compound, space group, case, functional, remark, calculated band gap [eV]
CsLiTlBi(11-20), R3m, film 9.8 angstroms in thickness, LDA, -, 0.41
PbMn2Cl6, P-31m, -, HSE, -, 4.25
Nb6Mo5Al, Immm, -, HSE, -, 0.00
Cd3Zn2SeTe4, Cm, -, GW (G0W0 from PBEsol), -, 1.20
NiSi2P3, Imm2, -, r²SCAN+rVV10, -, 0.00
VW2GeSi5, Fmm2, "(100) surface, 4.5 Å film", HISS, -, 0.00
Ca2AsI(11-20), R-3m, film 6.5 angstroms in thickness, HISS+SOC, -, 1.44
ordered GaSe0.5S0.5, P-3m1, -, HSE06@PBE, -, 2.10
LaRuIrB2(100), I-4m2, film 5.9 angstroms in thickness, r²SCAN+SOC, -, 0.00
Hf2RuSi2(010), C2/m, film 8.0 angstroms in thickness, HISS, -, 0.00
NbNiGe, Pnma, "(100) surface, 12.5 Å film", HSE03, -, 0.00
ordered In0.3Ga0.3Al0.4P0.6Sb0.4, Cm, -, GGA-PBEsol, -, 0.00
Zr2N2Se(10-11), P6_3/mmc, film 12.2 angstroms in thickness, HISS, -, 2.14
Ir3Zn(100), I4/mmm, film 7.6 angstroms in thickness, HSE, -, 0.00
KPbBi(10-10), P6_3mc, film 16.1 angstroms in thickness, r²SCAN+rVV10, -, 0.00
CaBi2O4(001), C2/m, film 18.3 angstroms in thickness, WC, -, 1.98
ordered Ta1.5Nb1.5Pt, R32, -, HSE, -, 0.00
ordered Cd0.6Hg0.4Se0.4Te0.6(010), Cm, film 9.0 angstroms in thickness, HSE, -, 1.72
Ca2Pd6Si, R-3m, -, r²SCAN, -, 0.00
TaMoN2(11-20), P-3m1, film 7.2 angstroms in thickness, r²SCAN, -, 0.00
Sr2ZnO2I2, I4/mmm, "2D sheet, 3L", HSE06+D3, -, 3.09
Co3AuSn2, P-3m1, "(10-10) surface, 7.5 Å film", r²SCAN+rVV10, -, 0.00
CdMgZnO3, Cmc2_1, -, HSE, -, 2.30
InGaS2, P21/m, "(010) surface, 5.5 Å film", GW (G0W0 from PBEsol), -, 3.53
ordered Sn0.25Si0.75, Cm, -, HSE, -, 0.65
Pb3Sn2Se2Te3, R3m, "(11-20) surface, 6.6 Å film", HSEsol, -, 0.87
SrSn5Te6(010), C2/m, film 13.5 angstroms in thickness, HSE, -, 0.84
Ca3AlO, Pm-3m, -, r²SCAN, -, 0.00
Ru2CuAl3(101), P4/mmm, film 11.4 angstroms in thickness, r²SCAN, -, 0.00
Zr2PtSi2Ge, Pmn21, "(100) surface, 4.0 Å film", HSEsol, -, 0.00
KAuC2, C2/m, -, GGA-PBEsol, doubtful: it relaxed to a cell whose proportions differ from the given one's by over 8%, 1.76
CaAu2SiS4, I222, -, HSE, -, 2.01